DFT results

When substitutional Al on the Ga site paired with substitutional Li on the Ga site (AlGa–LiGa) in GaN (charge 0, spin 1, about C1 symmetry, nucleus: Ga with 4 N at 1.92 to 1.96 Å, 1.96 Å from the atom with the most spin) is calculated with r²SCAN on HSE06 geometries (remark: the isotropic part lacks core polarization; in a test radical the isotropic part was over 25% off the all-electron value), the isotropic ⁶⁹Ga hyperfine coupling a is -47.4 MHz and the axial ⁶⁹Ga hyperfine coupling b (A∥ = a + 2b) is 1.12 MHz.